First-principles data

According to r²SCAN, PtInSb (space group P4/nmm) has a reflectance at 450 nm of 53 %, a reflectance at 550 nm of 47 %, a reflectance at 633 nm of 52 % and a reflectance at 650 nm of 53 %.

According to r²SCAN, CaY2Se3 (space group Immm) has a reflectance at 450 nm of 7 %, a reflectance at 550 nm of 17 %, a reflectance at 633 nm of 55 % and a reflectance at 650 nm of 61 %.

According to r²SCAN, Ti4Co3Ni (space group R-3m) has a reflectance at 450 nm of 52 %, a reflectance at 550 nm of 45 %, a reflectance at 633 nm of 45 % and a reflectance at 650 nm of 46 %.

At the r²SCAN level, ScZrPd2Zn2 (space group P-3m1) shows a reflectance at 450 nm of 48 %, a reflectance at 550 nm of 54 %, a reflectance at 633 nm of 53 % and a reflectance at 650 nm of 55 %.